DFT results

Task: estimate the r2SCAN result for a Zn atom (bonded to 4 O; 3.89 Å from the defect) at an O vacancy (charge 0; the missing O was bonded to 1 In and 3 Zn; nearest metals Zn at 1.7 Å, Zn at 1.9 Å, In at 2.2 Å, Zn at 2.4 Å and Zn at 3.1 Å) in amorphous In-Zn-O with In:Zn = 1:3 (remark: not checked against measurements; a learned potential made the glass; it may ionize in a larger cell; with the core hole its sign may differ).
Answer: initial-state contribution to the Zn 1s binding energy shift from the average over Zn atoms in the defect-free film -0.12 eV and ΔEB(Zn 1s, initial state) with respect to the same site in the defect-free cell 0.12 eV

Task: estimate the PBEsol result for Mg and Zr co-doped wurtzite AlN (16.7% and 16.7% of cation sites, respectively) (zero stress, one Al32Mg8Zr8N48 SQS supercell, best unconstrained minimum-energy path found for switching 48 f.u.) (remark: not checked against measurements).
Answer: barrier height for polarization switching 58.1 meV per formula unit

Task: estimate the optB88-vdW//rev-vdW-DF2 result for adsorbed CH2CC on Mo(111) (remark: the same calculation in rev-vdW-DF2 missed its lab check).
Answer: E_f (vs. CH4(g), H2(g)) 2.20 eV

Task: estimate the r²SCAN+rVV10 result for AlMe3 adsorbed on α-cristobalite SiO2(101) with 4.9 Cl per nm² (intact molecule, surface coverage 0.61 nm^-2) (remark: not checked against measurements; counts from the monomer, though the vapour can be largely dimers; at best metastable, as a reacted form is lower in r2SCAN+rVV10).
Answer: adsorption energy E_ads (negative = exothermic) -0.41 eV

Task: estimate the HSE06-D3(BJ)//r²SCAN+rVV10 result for the reaction Y* + 3 F* + CH4(g) → Y vacancy + YF2(CH3)(g) + HF(g) at a top Y atom (originally bonded to 8 F) on YF3(010) (1.66 nm² cell) (remark: r2SCAN+rVV10 missed its lab check on which materials etch).
Answer: net reaction energy per atom removed 8.59 eV

Q: What does scalar-relativistic CCSD(T) give for a pair of neutral H and B atoms in vacuum (lowest state found, head-on (180° c.m. scattering), c.m. energies) (remark: not checked against measurements)?
A: The r_min(E = 1 eV) is 0.784 Å, the r_min(E = 3 eV) is 0.730 Å, the r_min(E = 10 eV) is 0.613 Å, the r_min(E = 30 eV) is 0.4563 Å, the r_min(E = 100 eV) is 0.2671 Å and the r_min(E = 300 eV) is 0.1335 Å.

Task: estimate the r²SCAN-D4/SMD//B3LYP-D4 result for neutral Si–N bond hydrolysis in Si(OH)3–NHCH3 (SiCN cluster model) in water (neat H₂O, associative path, 3 added explicit H₂O) (remark: this method missed its lab check; in ωB97M-V/SMD it lies below a neighboring minimum, so is no barrier from that side).
Answer: ΔG_TS1 referenced to the separate reactants (Si–O bond making and H transfer, T = 25 °C) 30.7 kJ mol⁻¹ and free energy of the second transition state (2 hydrogen transfers) with respect to the isolated reactants at 25 °C 22.1 kJ mol⁻¹

Q: What does rev-vdW-DF2 give for TiF2 adsorbed on the Si-terminated C54-TiSi2(111) surface precovered with 8.8 Si atoms/nm² (A = 1.36 nm²) (remark: this method missed its lab check on clean surfaces)?
A: The formation energy referenced to solid Ti and gas-phase HF and H2 is -3.79 eV and the adsorption energy difference from the bare surface (positive if weaker) is -0.26 eV.

Q: What does r2SCAN give for a Zn atom (bonded to 4 O; 3.82 Å from the defect) at an O vacancy (charge 0; the missing O was bonded to 4 Zn; nearest metals Zn at 1.5 Å, Zn at 1.8 Å, Zn at 1.9 Å, Zn at 3.2 Å and Zn at 3.3 Å) in amorphous In-Ga-Zn-O (In:Ga:Zn = 1:1:4) (remark: not checked against measurements; a learned potential made the glass; with the core hole its sign may differ)?
A: The initial-state contribution to the Zn 1s binding energy shift from the average over Zn atoms in the defect-free film is -0.11 eV and the ΔEB(Zn 1s, initial state) with respect to the same site in the defect-free cell is -0.04 eV.

Task: estimate the ωB97M-V/SMD//B3LYP-D4 result for the third transition state in the aqueous cleavage of the Si-O bond of SiF3-OSi(CH3)3 (a cluster model of a silylated oxide or low-k film) by water (3 further explicit waters, in pure water, associative path; at this point: H transfer).
Answer: Wiberg bond index of the Si–O bond to the leaving group 0.51, IAO atomic charge at the Si centre 2.02 e and q_IAO(leaving O) -0.91 e

Task: estimate the HSE06 on r²SCAN geometries result for an O atom (bonded to 1 In, 1 Ga and 2 Zn; 2.92 Å from the defect) at interstitial H (charge -1; as H on metal; nearest metals In at 1.8 Å, In at 2.8 Å, Zn at 3.1 Å, Ga at 3.1 Å and Zn at 3.3 Å) in a-InGaZnO4 model prepared by cooling at 270 K/ps (remark: such values missed their lab check; a learned potential made the glass; usually not the lowest form at this charge).
Answer: ¹⁷O quadrupolar coupling constant C_Q 3.86 MHz

Q: What does r²SCAN-D4//rev-vdW-DF2 give for the sublimation 1/2 Al2(NHtBu)2Cl4(s) → AlC4Cl2H10N(g) (molecular crystal, space group P21/c, 2 formula units per primitive cell, hypothetical packing copied from the Ga analogue) (remark: the same calculation in rev-vdW-DF2 missed its lab check on differences between like compounds)?
A: The static sublimation energy without vibrational contributions is 200.0 kJ mol⁻¹ and the ΔH_sub(298 K) is 193.9 kJ mol⁻¹.

Q: What does transition-state theory with Eckart tunneling on PW6B95-D3(BJ)//ωB97X-D3(BJ) give for the gas-phase proton-transfer reaction NiCl2 + HCOOH → Ni(HCOO)Cl + HCl (remark: the same calculation in ωB97M-V missed its lab check on rates; overstated, as the saddle lies below the reactants)?
A: The log₁₀ of the second-order rate constant (cm³ molecule⁻¹ s⁻¹) in the infinite-pressure limit at 100 °C is -11.2, the log₁₀ of the second-order rate constant (cm³ molecule⁻¹ s⁻¹) in the infinite-pressure limit at 200 °C is -11.6, the log₁₀ of the second-order rate constant (cm³ molecule⁻¹ s⁻¹) in the infinite-pressure limit at 300 °C is -11.9 and the log₁₀ of the second-order rate constant (cm³ molecule⁻¹ s⁻¹) in the infinite-pressure limit at 400 °C is -12.0.

Q: What does transition-state theory on ωB97M-V//r²SCAN+rVV10 give for the reaction Cl* + Si2H6 → H* + SiH2(SiH3)Cl on Si0.5Ge0.5(100)-(2×1) slab with one Cl adsorbed on each atom of the surface dimers (1.22 nm² surface unit cell, gas-phase pressure of 10 Pa) (remark: r2SCAN+rVV10 missed its lab check on sticking probabilities; a lower path may exist; a lower, reacted state exists; one random arrangement of the alloy)?
A: The log10 of the net turnover frequency in s⁻¹ at 150 °C, neglecting competing reactions is -14.9, the log10 of the net turnover frequency in s⁻¹ at 250 °C, neglecting competing reactions is -11.9, the log10 of the net turnover frequency in s⁻¹ at 350 °C, neglecting competing reactions is -9.9 and the log10 of the net turnover frequency in s⁻¹ at 450 °C, neglecting competing reactions is -8.4.

Task: estimate the r²SCAN+rVV10//rev-vdW-DF2 result for the reaction B2* → 2 B* on Ru(10-15) (remark: not checked against measurements).
Answer: reaction energy with each species adsorbed separately -0.92 eV

Q: What does LDA give for titanium-doped Hf0.5Zr0.5O2, antipolar orthorhombic phase (Pbca), dopant concentration 25% of cation sites (stress-free, Hf12Zr12Ti8O64 SQS supercell, one configuration) (remark: not checked against measurements)?
A: The total energy relative to the ferroelectric orthorhombic phase (Pca21) is -10.3 meV per formula unit.

Q: What does PBEsol give for Cd replacing Al in B2 NiAl (remark: not checked against measurements)?
A: The hydrostatic strain-induced shift in formation energy at ΔV/V = -1.5% is 96 meV, the hydrostatic strain-induced shift in formation energy at ΔV/V = +1.5% is -93 meV, the ΔEf at -2% biaxial strain in the (001) plane is 79 meV, the ΔEf at +2% biaxial strain in the (001) plane is -95 meV, the change in defect formation energy at -1% strain under uniaxial stress along [100] is 12 meV and the change in defect formation energy at +1% strain under uniaxial stress along [100] is -14 meV.

Task: estimate the CCSD(T)//ωB97X-D3(BJ) result for gaseous Ni(O2CH) (name: (formato)nickel) (remark: not checked against measurements).
Answer: vertical IE 8.62 eV, adiabatic ionization energy 8.42 eV and vertical electron affinity 0.73 eV

Task: estimate the ωB97X-D3(BJ) result for the gas-phase reaction MoOF4 + SiH3OSiOSiH3 → MoO(SiF(OSiH3)2)F3 (second reactant: a molecular model of a twofold Si, which is a silylene; surface modeled: silica).
Answer: Hirshfeld atomic charge q(Mo) in the product 0.92 e and q_Hirshfeld(Si) at the reaction site in the product 0.46 e

Task: estimate the r²SCAN+rVV10 result for wurtzite Al0.75Sc0.25N doped with 16.7% La on the cation sites ((0001) film, +3% biaxial strain, one Al28Sc12La8N48 SQS).
Answer: effective coordination number around N 3.4 and mean N bond length 1.988 Å

Task: estimate the transition-state theory on optB88-vdW//r²SCAN+rVV10 result for the reaction Hf(NMe2)4 → C8H23HfN4* + H* (by C-H scission; Hf(NMe2)4 = tetrakis(dimethylamido)hafnium) at a full inhibitor layer of 3-hexyne (bound by hexyne → C6H9* + ½ H2; 2.7 per nm²) on Cu(111) (clean surface) (1.48 nm² surface unit cell, gas-phase pressure of 10 Pa) (remark: not checked against measurements; a product has no bond to the surface, and might desorb; an unconfirmed saddle; the inhibitors move aside, over an unknown barrier; with estimated vibrations).
Answer: log10 kr (reverse reaction, kr in s⁻¹) at 250 °C 12.3

Q: What does HSE06 on r²SCAN geometries give for SiGe (F-43m) with Sn on 3.12% of the Ge sites (7.3×10²⁰ cm⁻³) (ordered alloy, periodic array of neutral dopants, at the undoped r2SCAN lattice, no spin-orbit coupling) (remark: this method missed its lab check)?
A: The calculated Eg(doped) − Eg(undoped), taken between host-like band edges is -0.023 eV.

Task: estimate the HSE06 result for In on Hf's site next to a vacancy of O in monoclinic HfO2 [P21/c] (charge 0, spin 1/2, on the O site with 3 Hf at a mean 2.08 Å, about C1 symmetry, nucleus: Hf with 6 O at 1.99 to 2.22 Å, 3.26 Å from the atom with the most spin) (remark: this charge is never the stable one; the isotropic part lacks core polarization).
Answer: isotropic hyperfine coupling constant of ¹⁷⁷Hf 56.4 MHz and dipolar ¹⁷⁷Hf hyperfine coupling constant T (A∥ = a_iso + 2T) 5.36 MHz

Q: What does r²SCAN-D4/SMD//B3LYP-D4 give for the aqueous cleavage of the Si-H bond of Si(GeH3)(SiH3)2-H (a cluster model of SiGe) by OH⁻ (3 further explicit waters, etchant at 1 mol/L, associative path) (remark: this method missed its lab check)?
A: The Gibbs free energy barrier at 25 °C (largest rise from the reactants or any preceding minimum) is 77.2 kJ mol⁻¹ and the base-10 logarithm of the per-bond Eyring rate in s⁻¹ at 25 °C and an etchant concentration of 1 mol L⁻¹ is -0.7.

Task: estimate the PBEsol on HSE06 geometries result for Zn on a lattice site neighboring a vacancy in Si-I (charge -2, spin 1, about C3v symmetry, nucleus: Si with 3 Si at 2.33 to 2.36 Å and 1 Zn at 2.38 Å, 4.33 Å from the atom with the most spin, mean of 3 alike).
Answer: Voronoi spin population of the atom 0.038 electrons

Task: estimate the ωB97M-V/SMD//B3LYP-D4 result for Si-O bond breaking by H3PO4(aq) plus H3O⁺(aq) in SiO2 modeled as a Si(OSiH3)3-OH cluster (associative mechanism, 3 additional explicit waters, preformed etchant complex at 1 mol/L) (remark: this method missed its lab check; the change with temperature is unreliable).
Answer: Gibbs free energy barrier at 80 °C (largest rise from the reactants or any preceding minimum) 71.2 kJ mol⁻¹, log10 of the Eyring rate constant per bond (s⁻¹) at 80 °C and 1 M preassociated etchant 2.3, Gibbs free energy barrier at 160 °C (largest rise from the reactants or any preceding minimum) 88.1 kJ mol⁻¹ and log10 of the Eyring rate constant per bond (s⁻¹) at 160 °C and 1 M preassociated etchant 2.3

Task: estimate the PBEsol result for the Lu adatom on the Si-terminated LuSi(110) surface (CrB structure) (unreconstructed, termination with the lowest surface energy) (remark: not checked against measurements; uses lower magnetic states in which it wasn't relaxed).
Answer: effective energy of formation at 300 °C with respect to the bulk stoichiometric crystal 0.28 eV

Q: What does LC-ωPBE-D3(BJ)/SMD//B3LYP-D4 give for the aqueous cleavage of the Si-F bond of Si(OH)3-F by HO2⁻ (keeping its O-O bond) (3 additional explicit water molecules, 1 M etchant, associative mechanism) (remark: this method missed its lab check)?
A: The reactant-complex free energy at 25 °C, referenced to the free reactants is -18.2 kJ mol⁻¹, the ΔG of TS1 for Si-O bond formation at 25 °C with respect to the separate reactants is 16.1 kJ mol⁻¹, the ΔG(INT) vs. separated reactants (adduct, 25 °C) is -16.9 kJ mol⁻¹, the free energy of the second transition state (Si–F bond breaking) relative to the isolated reactants at 25 °C is 11.8 kJ mol⁻¹ and the G(product complex) − G(separated reactants) at 25 °C is -15.7 kJ mol⁻¹.

Task: estimate the a mean-field microkinetic model on RPBE//rev-vdW-DF2 (worse than guessing on published processes) result for thermal ALD of MoSi2 on Si-terminated tetragonal MoSi2(112) from Mo(N(CH3)2)4, then Si3H8 (doses: 10 Pa for 2 s then 100 Pa for 10 s, with 5 s purges) (remark: this model missed its lab check; growth from the precursor alone may be false; the model has no sink for the precursor's carbon, so any that stays limits growth; saturation is unsure, as dense layers rebuild the surface; no growth of MoSi2; that may be false, as this functional puts deposition too far uphill).
Answer: net growth per cycle (GPC) of Mo at 400 °C 0.00 atoms/nm² and net growth per cycle (GPC) of Si at 400 °C 0.00 atoms/nm²

Task: estimate the HSE06 on r²SCAN geometries result for an O atom (neighbours Zn at 1.90 Å (which has 3 O), Zn at 1.97 Å (4 O), Zn at 2.01 Å (4 O), Zn at 2.04 Å (3 O); 2.48 Å from the defect) at an O vacancy (charge +1; the missing O was bonded to 4 Zn; nearest metals Zn at 1.7 Å, Zn at 1.7 Å, Zn at 2.2 Å, Zn at 3.2 Å and Zn at 3.3 Å) in amorphous Ga-Zn-O with Ga:Zn = 1:2 (remark: not checked against measurements; a learned potential made the glass; the structure isn't a minimum in HSE06; this form is never the stable one in HSE06).
Answer: ¹⁷O Fermi contact term -38.0 MHz, ¹⁷O HFC tensor principal value of least magnitude -28.1 MHz, principal value of A(¹⁷O) with the second-largest magnitude -28.5 MHz and ¹⁷O hyperfine principal value (largest in magnitude) -57.4 MHz

Task: estimate the r²SCAN on HSE06 geometries result for a vacancy of Zr in monoclinic ZrO2 [P21/c] (charge -1, spin 1/2, about C1 symmetry, nucleus: O with 1 O at 1.31 Å and 2 Zr at 2.20 to 2.39 Å, 1.31 Å from the atom with the most spin) (remark: the state is in doubt).
Answer: ¹⁷O CQ -13.8 MHz and Voronoi spin population of the atom 0.327 electrons

Q: What does r²SCAN+rVV10 give for Mg and Ti co-doped wurtzite AlN (4.17% and 4.17% of cation sites, respectively) (stress-free, single Al44Mg2Ti2N48 special quasirandom structure, collective polarization reversal through the hexagonal-BN-like intermediate) (remark: not checked against measurements)?
A: The barrier height for polarization switching is 186.4 meV per formula unit, the reaction energy of polarization switching, E_final − E_initial, without dopant rearrangement is 1.8 meV per formula unit and the spontaneous polarization Ps (half the switched charge along c) is 132.4 μC/cm2.